Computed values

According to DFT (PBEsol), trigonal Co<sub>3</sub>Cu<sub>2</sub> (P-3m1, #164) (uniaxial [0001] strain of +3.6%) has an a-axis length of 2.454 angstrom, a c lattice constant of 21.00 angstrom, a theoretical density of 9.214 g/cc, an average nearest-neighbor distance of 2.448 angstrom, a shortest center-to-vertex distance in the Co coordination polyhedron of 2.439 angstrom and a maximum distance from Co to its first-shell neighbors of 2.588 angstrom.

At the DFT (PBEsol) level, monoclinic In<sub>2</sub>AlGaO<sub>6</sub> (Cm, #8) (biaxially strained by -4.5% in the (100) plane) shows an a-axis length of 13.40 angstrom, a lattice constant b of 3.053 angstrom, a c lattice constant of 5.693 angstrom, a theoretical density of 6.085 g/cc, an average nearest-neighbor distance of 1.850 angstrom and a shortest center-to-vertex distance in the O coordination polyhedron of 1.747 angstrom.

According to DFT (PBEsol), TiTaRu2 (P4/mmm) (at 4 GPa) has an a-axis length of 3.056 angstrom, a c lattice constant of 6.221 angstrom, a theoretical density of 12.31 g/cc, an average nearest-neighbor distance of 2.645 angstrom, a shortest center-to-vertex distance in the Ru coordination polyhedron of 2.627 angstrom and a maximum distance from Ru to its first-shell neighbors of 3.234 angstrom.

According to DFT (PBEsol), TiMo2SnS8 (C2/m) (+1.5% uniaxial strain along [100]) has an a-axis length of 11.62 angstrom, a lattice constant b of 6.446 angstrom, a c lattice constant of 7.378 angstrom, a theoretical density of 4.316 g/cc, an average nearest-neighbor distance of 2.418 angstrom and a shortest center-to-vertex distance in the Mo coordination polyhedron of 2.394 angstrom.

According to DFT (PBEsol), SrCaMn2O6 (P4/mmm) (remark: not the ground state) has an a-axis length of 5.311 angstrom, a c lattice constant of 3.752 angstrom, a theoretical density of 5.234 g/cc and an average nearest-neighbor distance of 2.030 angstrom.

According to DFT (PBE), orthorhombic V<sub>2</sub>TaNbO<sub>8</sub> (Immm, #71) (spin-restricted) has an a-axis length of 5.882 angstrom, a lattice constant b of 6.668 angstrom, a c lattice constant of 6.745 angstrom, a theoretical density of 6.324 g/cc and an average nearest-neighbor distance of 1.980 angstrom.

According to DFT (PBEsol), monoclinic CdMnSeTe (Cm, #8) has an a-axis length of 7.400 angstrom, a lattice constant b of 4.347 angstrom, a c lattice constant of 7.528 angstrom, a theoretical density of 5.426 g/cc, an average nearest-neighbor distance of 2.556 angstrom and a lattice parameter β (conventional cell) of 109.1 degrees.

At the DFT (r2SCAN) level, orthorhombic TaTi<sub>3</sub>Si<sub>2</sub>Ge<sub>2</sub> (Pmmm, #47) (uniaxial [010] strain of +4.5%) shows an a-axis length of 3.639 angstrom, a lattice constant b of 4.771 angstrom, a c lattice constant of 7.366 angstrom, a theoretical density of 6.830 g/cc, an average nearest-neighbor distance of 2.581 angstrom and a shortest center-to-vertex distance in the Ta coordination polyhedron of 2.617 angstrom.

According to DFT (PBEsol), tetragonal InAlSb<sub>2</sub> (P-4m2, #115) has an a-axis length of 4.487 angstrom, a c lattice constant of 6.323 angstrom, a theoretical density of 5.026 g/cc, an average nearest-neighbor distance of 2.716 angstrom, a shortest center-to-vertex distance in the In coordination polyhedron of 2.805 angstrom and a maximum distance from In to its first-shell neighbors of 2.805 angstrom.

According to PBE+U, orthorhombic Ho<sub>2</sub>MnO<sub>4</sub> (Cmce, #64) has an a-axis length of 5.645 angstrom, a lattice constant b of 11.91 angstrom and a c lattice constant of 5.700 angstrom.

At the PBE+U level, Tl2NiGaF7 (Imma) shows an a-axis length of 7.734 angstrom, a lattice constant b of 10.72 angstrom and a c lattice constant of 8.340 angstrom.

At the PBE+D3(BJ) level, monoclinic Hf<sub>3</sub>ZrSe<sub>3</sub>STe<sub>4</sub> (Cm, #8) (uniaxial [010] strain of -0.8%) shows an a-axis length of 26.37 angstrom, a lattice constant b of 3.748 angstrom, a c lattice constant of 6.562 angstrom, a theoretical density of 7.415 g/cc, an average nearest-neighbor distance of 2.699 angstrom and a shortest center-to-vertex distance in the S coordination polyhedron of 2.516 angstrom.

At the DFT (r2SCAN) level, monoclinic Sn<sub>2</sub>Si<sub>4</sub>C<sub>5</sub>Ge (Pm, #6) (uniaxial [100] strain of -2.4%) shows an a-axis length of 4.485 angstrom, a lattice constant b of 3.203 angstrom, a c lattice constant of 10.95 angstrom, a theoretical density of 5.094 g/cc, an average nearest-neighbor distance of 1.983 angstrom and a shortest center-to-vertex distance in the Sn coordination polyhedron of 2.118 angstrom.

According to PBE+D3(BJ), trigonal HfTe<sub>2</sub> (P-3m1, #164) has an a-axis length of 3.883 angstrom, a c lattice constant of 6.559 angstrom, a theoretical density of 8.408 g/cc, an average nearest-neighbor distance of 2.870 angstrom, a shortest center-to-vertex distance in the Hf coordination polyhedron of 2.870 angstrom and a maximum distance from Hf to its first-shell neighbors of 2.870 angstrom. In the lab, HfTe2 (P-3m1) shows a = 3.951, c = 6.659 Å (CdI2 type).

According to DFT (PBEsol), rhombohedral PdAu (R-3m, #166) (biaxially strained by +0.5% in the (0001) plane) has an a-axis length of 2.847 angstrom, a c lattice constant of 13.69 angstrom, a theoretical density of 15.73 g/cc, an average nearest-neighbor distance of 2.812 angstrom, a shortest center-to-vertex distance in the Au coordination polyhedron of 2.812 angstrom and a maximum distance from Au to its first-shell neighbors of 2.847 angstrom.

At the DFT (r2SCAN) level, monoclinic GeSi<sub>3</sub>C<sub>3</sub>Sn (Cm, #8) shows an a-axis length of 11.08 angstrom, a lattice constant b of 3.364 angstrom, a c lattice constant of 6.020 angstrom, a theoretical density of 4.678 g/cc, an average nearest-neighbor distance of 1.983 angstrom and a lattice parameter β (conventional cell) of 99.51 degrees.

According to DFT (PBE), rhombohedral NaLiTa<sub>2</sub>O<sub>6</sub> (R32, #155) (uniaxial [1-100] strain of +4.5%) has an a-axis length of 5.582 angstrom, a c lattice constant of 13.57 angstrom, a theoretical density of 6.790 g/cc, an average nearest-neighbor distance of 2.020 angstrom, a shortest center-to-vertex distance in the O coordination polyhedron of 1.953 angstrom and a maximum distance from O to its first-shell neighbors of 2.372 angstrom.

According to DFT (PBEsol), InLi2F3 (Immm) (at 4.5 GPa) has an a-axis length of 2.863 angstrom, a lattice constant b of 4.822 angstrom, a c lattice constant of 9.891 angstrom, a theoretical density of 4.516 g/cc and an average nearest-neighbor distance of 1.972 angstrom.

According to DFT (PBEsol), monoclinic Ga<sub>6</sub>Se<sub>7</sub> (P2<sub>1</sub>/m, #11) (8 GPa) has an a-axis length of 8.458 angstrom, a lattice constant b of 3.712 angstrom, a c lattice constant of 15.79 angstrom, a theoretical density of 6.618 g/cc, an average nearest-neighbor distance of 2.501 angstrom and a shortest center-to-vertex distance in the Se coordination polyhedron of 2.450 angstrom.

At the DFT (PBEsol) level, rhombohedral PdNi (R-3m, #166) shows an a-axis length of 2.652 angstrom, a c lattice constant of 12.52 angstrom, a theoretical density of 10.79 g/cc and an average nearest-neighbor distance of 2.588 angstrom.

At the DFT (PBE) level, Al2GaInN4 (P-42m, No. 111) (at 5 GPa) shows an a-axis length of 4.556 angstrom, a c lattice constant of 4.548 angstrom, a theoretical density of 5.180 g/cc, an average nearest-neighbor distance of 1.942 angstrom, a shortest center-to-vertex distance in the In coordination polyhedron of 2.111 angstrom and a maximum distance from In to its first-shell neighbors of 2.111 angstrom.

At the DFT (PBE) level, rhombohedral IrRhCo<sub>2</sub> (R-3m, #166) shows an a-axis length of 2.655 angstrom, a c lattice constant of 25.28 angstrom, a theoretical density of 13.33 g/cc and an average nearest-neighbor distance of 2.604 angstrom.

According to DFT (PBEsol), orthorhombic HfSnO<sub>4</sub> (Cmmm, #65) (biaxially strained by +3% in the (001) plane) has an a-axis length of 6.977 angstrom, a lattice constant b of 7.029 angstrom, a c lattice constant of 3.140 angstrom, a theoretical density of 7.790 g/cc, an average nearest-neighbor distance of 2.078 angstrom and a shortest center-to-vertex distance in the Sn coordination polyhedron of 2.086 angstrom.

At the PBE+U level, MgZnFe4O8 (R3m) shows an a-axis length of 6.011 angstrom and a c lattice constant of 14.72 angstrom.